Simulation summary

- free pair of neutral selenium atoms, lowest-energy state found, zero impact parameter, as a function of c.m. collision energy: scalar-relativistic Hartree-Fock (remark: not checked against measurements) r_min(E = 1000 eV) 0.609 Å, r_min(E = 3000 eV) 0.4237 Å